Computed values

r2SCAN + harmonic transition-state theory gives near-interface V_N, Si₃N₄ on the polar faces of Al₀.₂₅Ga₀.₇₅N (5.3 Å into the amorphous Si3N4 from interface 2, the N face, (000-1), of Al0.25Ga0.75N against Si3N4, total charge +2, reaction: H in the N vacancy → the vacancy + H on a nearby anion) (remark: one path at one site in one model; a route with other bond changes is lower; the products have a lower arrangement; only H's modes are counted; no tunnelling; not checked against measurements) a kH/kD for the reverse reaction at 125 °C of 4.8 and a kH/kD for the reverse reaction at 400 °C of 2.6. r2SCAN + harmonic transition-state theory predicts that a dangling bond on a Ge atom bound to three Si atoms in the vicinity of the unstrained Si₀.₇₅Ge₀.₂₅(001)–SiO₂ interface (0.5 Å into the Si0.75Ge0.25 from interface 2, total charge 0, reaction: Ge• + H2O → Ge-OH + H) (remark: one path at one site in one model; the released atom ends up bonded, not free; an end point may not be fully relaxed; the products have a lower arrangement; only H's modes are counted; no tunnelling; not checked against measurements) has a kH/kD for the reverse reaction at 125 °C of 2.0 and a kH/kD for the reverse reaction at 400 °C of 1.7. r2SCAN + harmonic transition-state theory gives an O vacancy near the interface of HfO2 on Ga-terminated GaAs(001) (0.1 Å into the GaAs from interface 1, the upper cation-terminated (001) face of GaAs against HfO2, total charge 0, reaction: the O vacancy + H2 → 2 H on its cations) (remark: one path at one site in one model; the products have a lower arrangement; only H's modes are counted; no tunnelling; not checked against measurements) a kH/kD for the reverse reaction at 125 °C of 1.7 and a kH/kD for the reverse reaction at 400 °C of 1.5.